First-principles data

Task: estimate the GGA-PBEsol result for ordered In₀.₂₅Ga₀.₇₅P₀.₅As₀.₅ (Pmm2, No. 25) (+1% biaxial (001) strain at constant perpendicular cell length).
Answer: ⟨dNN⟩ 2.440 Å, smallest first-neighbour distance of arsenic 2.458 Å and maximum first-shell As–neighbour separation r_max 2.603 Å